DFT results

Formula; Space group; System; Theory; Electronic DOS in a window of about ±0.4 eV centered on the Fermi energy [states/eV per atom]
Zn8Pd4Y; C2/m; Cd_Zn (12-fold site), substituted fraction x = 1/16; HSE06 hybrid DFT; 0.370